DFT results

formula, case, theory, remark, result
Cp adsorbed on Si-terminated C54-TiSi2(111) precovered with 8.8 Si per nm², surface cell area 1.36 nm², r²SCAN+rVV10//rev-vdW-DF2, the same calculation in rev-vdW-DF2 missed its lab check on clean surfaces, "formation energy (reference species: CH4(g), H2(g)) 6.03 eV; change in E_ads with respect to the pristine surface (positive = less strongly bound) -0.01 eV"
N on O's site in amorphous Ga-Zn oxide (Ga:Zn = 1:5), "at an O site originally bonded to Zn at 1.85 Å, Zn at 1.94 Å, Zn at 2.02 Å, Zn at 2.44 Å, Fermi level at the conduction band minimum, against ½N2 and ½O2", r²SCAN, "a learned potential made the glass; not checked against measurements, and a related check on crystals missed; one site in one model; includes a lasting rearrangement of the glass", formation energy in charge state -1 3.45 eV